Calculated properties

| formula | space group | case | experiment | functional | remark | result |
|---|---|---|---|---|---|---|
| fcc aluminum | - | - | C44 28.5 GPa (fcc), Poisson's ratio 0.34 (pure, soft), longitudinal speed of sound 6.4 km/s (isotropic material), transverse speed of sound 3.13 km/s, Debye temperature 394 K (fcc) | RPBE | - | stiffness matrix element C44 39.89 GPa; Poisson's ratio (Voigt–Reuss–Hill average) 0.311; polycrystalline P-wave velocity 6.982 km s⁻¹; transverse elastic wave velocity in the polycrystal 3.655 km s⁻¹; Debye temperature (elastic) 479.5 K |
| ordered Hf0.5Ti0.5S2 | P-3m1 | (0001) in-plane biaxial strain of -2% | - | HSE06 | - | calculated minimum direct band gap 1.177 eV |
| magnesium oxide (MgO) | Fm-3m | - | a = 4.2 Å (periclase, fully sintered), density 3.581 g/cm³ | PBE | - | lattice parameter a 4.254 angstrom; mass per unit volume 3.479 g/cm3; average nearest-neighbor distance 2.127 angstrom |
| gallium arsenide (GaAs) | P63/mmc | - | - | LDA | - | density of states within about 0.2 eV of the Fermi energy 0.403 states/eV per atom; average Fermi velocity 9.193 10⁵ m/s; total energy per atom referenced to the wurtzite (B4) structure 302.5 meV atom⁻¹ |
| SrAl2TiO6 | P-3m1 | keeping the SrAl2HfO6 lattice | - | PBE | - | calculated bandgap 1.03 eV |
| Zn10SSe8Te | Cm | -1% biaxial strain in the (001) plane | - | PBE0@PBE | - | calculated minimum direct band gap 2.664 eV |
| wurtzite aluminum nitride | - | P = 12 GPa | - | LDA | - | hole effective mass (harmonic mean over directions) 0.691 m_e |
| NiCuBC | Amm2 | - | - | LDA | - | formation energy from the elements 0.32 eV atom⁻¹ |
| ZrVTi2Ge2Si6 | C2 | - | - | r2SCAN | doubtful: the average over energy may be far from the value at the Fermi level itself, and can even change the other way | density of states within about 0.4 eV of the Fermi energy 0.291 states/eV per atom |
| RuNi2Si6 | P-3m1 | - | - | PET-OMat-S (machine-learned potential) | - | lowest zone-center optical phonon frequency (negative if imaginary) 65.20 cm^-1 |
| AlB5N6 | R32 | (0001) in-plane biaxial strain of +2%, no out-of-plane cell relaxation | - | PBE+D3(BJ) | - | electron effective mass 1.02 m_e |
| Mn6RuPtC2 | P4/mmm | keeping the Mn6RuPtN2 lattice | - | PBEsol | doubtful | density of states within about 0.2 eV of the Fermi energy 0.735 states/eV per atom; DOS spin polarization near EF 11.17 %; maximum spin magnetic moment on a single atom 2.963 μB |